Task: estimate the DFT-r2SCAN result for the Cd_In defect in tetragonal In1 Rh2 Si1 (space group P4/mmm) (1 in every 8 substituted).
Answer: D(E) averaged from about 0.4 eV below to about 0.4 eV above E_F 0.279 states/eV per atom

Q: What does SOGGA give for triclinic Ca8 In2 Pt1 (space group P-1)?
A: The D(E) averaged from about 0.4 eV below to about 0.4 eV above E_F is 0.758 states/eV per atom.

Task: estimate the WC result for orthorhombic Al1 O1 Sc3 (space group Pmmm).
Answer: D(E) averaged from about 0.4 eV below to about 0.4 eV above E_F 0.610 states/eV per atom

Task: estimate the HISS result for the B_i^0 defect in monoclinic Ag4 Ga1 Sn1 (space group C2/m) (periodic cell with 24 atoms).
Answer: D(E) averaged from about 0.4 eV below to about 0.4 eV above E_F 0.248 states/eV per atom

Q: What does WC give for the Au_Al defect (site 4 of 4) in monoclinic Al8 Mo3 (space group C2/m) (1 in every 24 substituted)?
A: The D(E) averaged from about 0.4 eV below to about 0.4 eV above E_F is 0.347 states/eV per atom.

Q: What does r²SCAN+SOC give for a neutral Ge interstitial in Ge5Si2C (space group Cmm2) (32-atom cell)?
A: The D(E) averaged from about 0.4 eV below to about 0.4 eV above E_F is 0.212 states/eV per atom.

Task: estimate the rVV10 result for the Sn_Ti defect in trigonal Mn1 Te4 Ti1 (space group P-3m1) (1 in every 4 substituted).
Answer: D(E) averaged from about 0.4 eV below to about 0.4 eV above E_F 0.629 states/eV per atom, spin polarisation near the Fermi level -8.86 % and highest spin moment of any atom 3.262 μB

Task: estimate the DFT-PBEsol result for the Ti_Pt defect in L12-ordered CoPt3 (1 in every 24 substituted).
Answer: D(E) averaged from about 0.4 eV below to about 0.4 eV above E_F 1.244 states/eV per atom, spin polarisation near the Fermi level -46.79 % and highest spin moment of any atom 1.849 μB

Task: estimate the DFT-PBEsol result for the S_N defect (4-fold site) in monoclinic Ba5 F2 N4 Ta1 (space group Cm) (1 in every 12 substituted) (remark: doubtful: it relaxed to a cell whose proportions differ from the given one's by over 8%).
Answer: D(E) averaged from about 0.4 eV below to about 0.4 eV above E_F 0.253 states/eV per atom

Q: What does DFT (LDA) give for a sheet of VTaCSe2?
A: The D(E) averaged from about 0.4 eV below to about 0.4 eV above E_F is 0.294 states/eV per atom.

Task: estimate the rVV10 result for rhombohedral Ge3 S3 Sc2 Te3 (space group R3m).
Answer: D(E) averaged from about 0.4 eV below to about 0.4 eV above E_F 0.309 states/eV per atom

Q: What does BEEF-vdW give for monoclinic Ag1 Au2 Cu1 Ge8 P8 (space group P2)?
A: The D(E) averaged from about 0.4 eV below to about 0.4 eV above E_F is 0.325 states/eV per atom.

Q: What does DFT (LDA) give for ZrMoN2 (space group Pnma)?
A: The D(E) averaged from about 0.4 eV below to about 0.4 eV above E_F is 0.316 states/eV per atom.

Task: estimate the HSEsol result for the Sn_Sb defect (site 1 of 2) in orthorhombic Sb3 Sc4 Se1 (space group Cmmm) (1 in every 12 substituted).
Answer: D(E) averaged from about 0.4 eV below to about 0.4 eV above E_F 0.220 states/eV per atom

Task: estimate the DFT-r2SCAN result for Cd substituting for Tl (10-fold site) in Sr5Tl3 (space group Fmmm) (1 in 12).
Answer: D(E) averaged from about 0.4 eV below to about 0.4 eV above E_F 0.993 states/eV per atom

Q: What does v2-sregTM give for monoclinic Al5 Ni1 Ti1 (space group Cm)?
A: The D(E) averaged from about 0.4 eV below to about 0.4 eV above E_F is 0.518 states/eV per atom.